Relaxed structures from a DFT study of the reaction As-Se + H2 → As-H + H-Se of one molecule with one As-Se bond in amorphous As2Se3

They can include metastable forms, forms that only their symmetry keeps from distorting, and reference structures, such as a clean host or a free molecule. Many lattices were held, and may come from another functional. Learned potentials proposed many of the starting structures, and made any amorphous part.

A cell of the film with the gas or its products, at a minimum along the reaction's path (42 As, 2 H and 63 Se atoms), relaxed in r2SCAN+rVV10:
107
Lattice="14.9012 -0.2211 -0.0206 -0.2177 14.3998 -0.0265 -0.032 -0.0269 14.0221" pbc="T T T"
As 10.942 9.844 0.034
Se 1.694 12.031 0.232
As 12.36 3.601 0.459
As 5.681 6.126 0.454
As 4.614 1.263 0.694
As 2.046 4.224 0.875
As 1.069 0.606 0.986
As 9.41 5.356 1.189
Se 1.238 6.485 1.407
Se 13.39 12.029 1.645
Se 6.48 10.719 1.811
Se 0.503 2.826 2.041
Se 4.074 3.788 2.249
Se 9.557 7.533 2.227
Se 8.331 2.566 2.416
As 4.151 10.47 2.354
As 8.755 12.697 2.443
Se 3.404 0.072 2.729
As 14.461 10.115 2.666
Se 10.862 13.953 2.74
As 7.207 7.544 2.814
As 6.668 0.968 3.04
Se 12.399 8.966 3.038
As 13.06 6.647 3.434
Se 4.304 8.276 3.412
H 1.839 9.233 3.448
As 10.541 2.769 3.473
Se 0.565 6.884 3.629
H 1.953 9.957 3.614
Se 9.44 10.742 3.731
As 3.345 2.128 3.928
As 7.227 9.801 3.917
Se 7.444 13.581 4.245
Se 14.726 0.18 4.255
Se 13.57 3.551 4.543
Se 4.026 11.514 4.556
Se 10.818 0.736 4.776
As 7.359 5.998 4.82
Se 5.556 1.937 4.949
Se 0.084 11.345 4.851
As 13.159 12.693 4.969
Se 10.048 4.391 5.167
Se 5.093 6.196 5.578
As 4.372 9.371 5.63
Se 12.798 6.795 5.827
As 13.813 1.598 5.929
Se 8.686 7.643 6.085
As 12.231 4.522 6.266
Se 2.077 9.133 6.417
Se 12.005 9.898 6.531
Se 1.165 2.358 6.834
Se 2.055 5.535 7.032
Se 2.401 13.468 7.013
As 8.493 0.973 7.099
As 4.949 4.231 7.061
Se 13.226 13.255 7.338
Se 7.327 3.895 7.407
Se 9.139 13.111 7.469
Se 5.679 11.702 7.619
As 13.704 10.908 7.923
Se 10.309 2.247 8.05
As 7.397 8.05 8.085
As 0.52 4.151 8.301
As 2.262 7.628 8.293
As 11.075 8.991 8.573
As 1.317 0.184 8.72
Se 8.814 9.916 8.657
As 3.918 12.79 8.768
Se -0.068 7.864 8.865
Se 6.928 0.733 8.954
As 7.378 12.812 9.047
Se 4.797 5.239 9.24
Se 3.113 1.632 9.597
As 2.584 10.878 9.609
As 7.069 4.58 9.733
Se 8.341 6.634 9.785
Se 13.24 1.486 9.904
Se 12.252 10.663 9.86
As 10.878 0.978 10.024
Se 1.606 3.275 10.31
Se 0.88 12.439 10.263
As 12.806 3.726 10.761
As 0.361 8.763 11.094
As 10.461 3.012 11.464
Se 4.037 10.853 11.581
As 9.279 12.097 11.579
As 4.051 7.526 11.729
Se 13.215 7.529 11.814
As 6.351 -0.034 11.973
Se 1.704 6.969 12.023
Se 9.881 8.791 12.154
Se 4.6 5.261 12.397
As 2.967 12.888 12.445
Se 8.042 10.204 12.503
Se 6.2 2.148 12.768
Se 14.042 3.656 12.804
Se 8.333 13.946 12.825
Se 14.229 0.01 13.203
Se 11.099 12.137 13.196
Se 2.569 1.448 13.358
Se 7.763 5.616 13.442
As 14.259 12.037 13.371
Se 10.926 1.889 13.511
Se 11.193 5.545 13.656
Se 5.016 8.372 13.79
Se 13.056 8.622 13.892
Se 4.951 13.229 13.925

A cell of the film with the gas or its products, at a minimum along the reaction's path (42 As, 2 H and 63 Se atoms), relaxed in r2SCAN+rVV10:
107
Lattice="14.9012 -0.2211 -0.0206 -0.2177 14.3998 -0.0265 -0.032 -0.0269 14.0221" pbc="T T T"
Se 13.152 8.625 -0.009
H 1.842 8.859 -0.005
H 1.713 9.59 0.075
As 10.998 9.778 0.182
Se 1.758 12.285 0.289
As 12.348 3.642 0.509
As 5.657 6.069 0.472
As 4.624 1.312 0.732
As 2.055 4.258 0.965
As 1.08 0.666 1.056
As 9.382 5.367 1.241
Se 1.237 6.491 1.48
Se 13.603 12.019 1.806
Se 6.335 10.723 1.873
Se 0.49 2.881 2.11
Se 9.509 7.549 2.297
Se 8.374 2.51 2.439
Se 4.069 3.835 2.353
As 3.977 10.504 2.411
As 8.701 12.641 2.512
Se 3.416 0.109 2.768
Se 10.842 13.845 2.808
As 7.171 7.513 2.856
As -0.154 10.35 2.864
As 6.668 0.967 3.079
Se 12.632 9.03 3.119
Se 4.053 8.315 3.445
As 10.573 2.712 3.513
As 13.187 6.686 3.529
Se 0.688 6.971 3.72
Se 9.312 10.684 3.832
As 3.353 2.146 4.001
As 7.089 9.765 3.955
Se 14.719 0.22 4.303
Se 7.402 13.567 4.298
Se 13.581 3.574 4.628
Se 3.847 11.529 4.602
Se 10.822 0.676 4.824
As 7.34 6.006 4.879
Se 5.577 1.955 4.992
Se 0.212 11.417 5.003
As 13.213 12.7 5.034
Se 10.052 4.364 5.171
Se 5.077 6.226 5.62
As 4.236 9.378 5.656
Se 12.793 6.81 5.906
As 13.822 1.612 6.006
Se 8.672 7.66 6.125
As 12.205 4.538 6.324
Se 1.96 9.122 6.464
Se 11.997 9.929 6.604
Se 1.171 2.348 6.912
As 8.513 0.95 7.144
As 4.95 4.245 7.085
Se 2.033 5.52 7.102
Se 2.432 13.474 7.099
Se 7.326 3.89 7.431
Se 13.248 13.276 7.397
Se 9.165 13.095 7.519
Se 5.699 11.698 7.678
As 13.702 10.922 7.998
Se 10.32 2.245 8.089
As 7.406 8.043 8.146
As 2.205 7.624 8.34
As 0.518 4.132 8.387
As 11.087 9.005 8.65
As 1.339 0.188 8.799
Se 8.817 9.902 8.758
As 3.952 12.786 8.849
Se -0.12 7.851 8.937
Se 6.97 0.718 9.018
As 7.412 12.794 9.105
Se 4.807 5.247 9.266
Se 3.136 1.635 9.661
As 2.608 10.88 9.694
As 7.073 4.566 9.761
Se 8.359 6.613 9.826
Se 12.248 10.687 9.937
Se 13.237 1.486 9.978
As 10.871 0.992 10.08
Se 1.624 3.268 10.388
Se 0.906 12.446 10.352
As 12.804 3.737 10.807
As 0.374 8.686 11.17
As 10.453 3.037 11.505
Se 4.029 10.871 11.682
As 4.033 7.467 11.756
As 9.337 12.072 11.766
Se 13.202 7.529 11.905
As 6.428 -0.02 12.049
Se 1.699 6.821 11.99
Se 9.933 8.798 12.259
Se 4.629 5.208 12.391
As 3.026 12.988 12.441
Se 8.082 10.182 12.663
Se 6.259 2.17 12.826
Se 14.029 3.684 12.857
Se 8.388 13.955 12.956
Se 14.164 0.049 13.342
Se 2.569 1.516 13.406
Se 11.129 12.107 13.421
Se 7.765 5.646 13.477
As 14.303 12.092 13.474
Se 10.912 1.93 13.564
Se 11.163 5.579 13.71
Se 4.955 8.306 13.841
Se 4.979 13.287 13.978

A cell of the film with the gas or its products, at a minimum along the reaction's path (42 As, 2 H and 63 Se atoms), relaxed in r2SCAN+rVV10:
107
Lattice="14.9012 -0.2211 -0.0206 -0.2177 14.3998 -0.0265 -0.032 -0.0269 14.0221" pbc="T T T"
As 10.941 9.821 0.039
Se 1.746 12.107 0.189
As 12.341 3.602 0.465
As 5.673 6.173 0.478
As 4.643 1.287 0.647
As 2.032 4.251 0.877
As 1.089 0.621 0.994
As 9.373 5.377 1.245
Se 1.179 6.509 1.398
Se 13.537 11.97 1.701
Se 6.578 10.723 1.781
Se 0.503 2.835 2.041
Se 4.068 3.844 2.233
As 3.52 10.31 2.233
Se 8.462 2.319 2.271
Se 9.487 7.582 2.261
As 8.666 12.435 2.472
Se 3.417 0.118 2.732
As 14.546 9.973 2.693
H 2.032 10.165 2.691
As 7.148 7.504 2.817
Se 10.916 13.748 2.877
As 6.69 0.899 2.979
Se 12.4 8.972 3.07
Se 4.047 8.209 3.323
As 10.6 2.587 3.44
As 13.046 6.639 3.435
Se 0.554 6.968 3.626
As 3.4 2.175 3.928
As 7.068 9.778 3.856
Se 9.332 10.659 3.979
Se 7.391 13.514 4.233
Se 14.77 0.142 4.259
Se 3.921 11.531 4.399
Se 13.577 3.52 4.556
H 2.43 11.584 4.666
Se 10.857 0.632 4.843
As 7.322 5.947 4.813
Se 5.65 2.016 4.857
Se 0.156 11.204 4.886
Se 10.002 4.274 5.046
As 13.236 12.636 4.959
As 4.295 9.23 5.532
Se 5.085 6.274 5.609
Se 12.717 6.736 5.82
As 13.806 1.548 5.925
Se 8.725 7.511 6.074
As 12.141 4.457 6.222
Se 2.027 9.07 6.391
Se 12.074 9.843 6.543
Se 1.163 2.344 6.84
Se 2.012 5.516 7.043
Se 2.452 13.514 7.024
As 8.506 0.934 7.061
As 4.924 4.262 7.071
Se 13.281 13.216 7.331
Se 7.288 3.888 7.424
Se 9.169 13.089 7.423
Se 5.664 11.641 7.565
As 7.414 8.004 8.033
As 13.733 10.875 7.96
Se 10.274 2.248 8.051
As 0.487 4.117 8.314
As 2.239 7.592 8.309
As 11.101 8.946 8.574
Se 8.84 9.864 8.606
As 1.34 0.208 8.72
As 3.956 12.766 8.762
Se 6.947 0.663 8.934
Se -0.084 7.843 8.887
As 7.403 12.748 8.985
Se 4.752 5.2 9.268
Se 3.127 1.663 9.597
As 2.598 10.878 9.612
As 7.037 4.562 9.756
Se 8.28 6.626 9.814
Se 13.208 1.455 9.924
Se 12.245 10.636 9.867
As 10.839 0.98 10.027
Se 1.582 3.264 10.325
Se 0.916 12.456 10.277
As 12.785 3.709 10.754
As 0.347 8.773 11.109
As 10.441 3.012 11.474
Se 4.075 10.873 11.564
As 9.331 12.105 11.574
As 4.065 7.561 11.745
Se 13.222 7.512 11.847
As 6.402 -0.072 11.98
Se 1.712 7.001 12.036
Se 9.9 8.771 12.144
Se 4.59 5.298 12.41
As 3.029 12.938 12.399
Se 8.082 10.213 12.465
Se 6.207 2.134 12.73
Se 14.016 3.68 12.8
Se 8.366 13.906 12.876
Se 11.149 12.106 13.199
Se 14.2 -0.005 13.253
Se 2.57 1.468 13.344
As 14.277 12.03 13.385
Se 10.936 1.874 13.504
Se 7.743 5.619 13.476
Se 11.146 5.541 13.687
Se 5.034 8.429 13.801
Se 13.057 8.595 13.929
Se 4.982 13.246 13.936

A cell of the film after the reaction (42 As, 2 H and 63 Se atoms), relaxed in r2SCAN+rVV10:
107
Lattice="14.9012 -0.2211 -0.0206 -0.2177 14.3998 -0.0265 -0.032 -0.0269 14.0221" pbc="T T T"
As 10.939 9.831 0.027
Se 1.718 12.097 0.202
As 12.328 3.568 0.475
As 5.67 6.18 0.478
As 4.629 1.284 0.658
As 2.037 4.255 0.892
As 1.07 0.625 1.012
As 9.372 5.362 1.235
Se 1.198 6.515 1.414
Se 13.484 11.966 1.704
Se 6.629 10.705 1.773
Se 0.505 2.844 2.061
Se 4.071 3.843 2.248
Se 8.454 2.317 2.297
Se 9.52 7.56 2.252
As 3.522 10.381 2.298
As 8.659 12.426 2.439
Se 3.426 0.114 2.742
As 14.532 9.998 2.717
H 2.038 10.185 2.72
As 7.186 7.498 2.811
Se 10.904 13.779 2.868
As 6.675 0.907 2.991
Se 12.411 8.947 3.07
Se 4.088 8.257 3.324
As 10.598 2.584 3.463
As 13.091 6.63 3.459
Se 0.597 6.987 3.645
As 3.395 2.173 3.937
As 7.131 9.761 3.855
Se 9.385 10.671 3.937
H 5.191 11.923 4.24
Se 7.377 13.494 4.222
Se 14.765 0.155 4.277
Se 3.768 11.531 4.502
Se 13.564 3.521 4.56
As 7.341 5.954 4.818
Se 10.848 0.626 4.859
Se 5.641 2.011 4.88
Se 0.16 11.251 4.881
As 13.227 12.642 4.966
Se 10.007 4.292 5.055
Se 5.088 6.289 5.575
As 4.36 9.224 5.552
Se 12.741 6.737 5.843
As 13.797 1.556 5.937
Se 8.734 7.529 6.073
As 12.144 4.462 6.235
Se 2.081 9.096 6.397
Se 12.105 9.846 6.539
Se 1.153 2.361 6.859
Se 2.02 5.536 7.049
Se 2.381 13.513 7.032
As 8.494 0.94 7.059
As 4.925 4.297 7.08
Se 13.263 13.227 7.341
Se 7.288 3.908 7.428
Se 9.142 13.09 7.419
Se 5.618 11.672 7.544
Se 10.265 2.248 8.047
As 7.431 8.02 8.038
As 13.751 10.895 7.959
As 0.49 4.146 8.325
As 2.251 7.613 8.316
As 11.115 8.96 8.565
Se 8.854 9.886 8.59
As 1.309 0.237 8.739
As 3.909 12.788 8.754
Se 6.937 0.675 8.937
Se -0.075 7.871 8.872
As 7.37 12.756 8.975
Se 4.767 5.252 9.267
Se 3.116 1.674 9.608
As 2.566 10.896 9.621
As 7.045 4.588 9.757
Se 8.312 6.638 9.806
Se 13.191 1.451 9.928
Se 12.258 10.645 9.864
As 10.821 0.982 10.027
Se 1.585 3.292 10.334
Se 0.89 12.475 10.299
As 12.782 3.703 10.769
As 0.333 8.791 11.103
As 10.431 3.015 11.475
Se 4.05 10.881 11.569
As 9.305 12.102 11.563
Se 13.213 7.51 11.832
As 4.051 7.588 11.763
As 6.373 -0.071 11.98
Se 1.699 7.023 12.039
Se 9.903 8.775 12.134
Se 4.578 5.319 12.417
Se 8.069 10.198 12.445
As 2.998 12.939 12.415
Se 6.189 2.134 12.727
Se 14.009 3.651 12.817
Se 8.338 13.896 12.872
Se 11.125 12.117 13.186
Se 14.183 0.007 13.277
Se 2.554 1.467 13.361
As 14.252 12.036 13.398
Se 10.908 1.861 13.5
Se 7.741 5.631 13.47
Se 11.162 5.525 13.701
Se 5.014 8.443 13.828
Se 13.053 8.604 13.908
Se 4.963 13.245 13.943
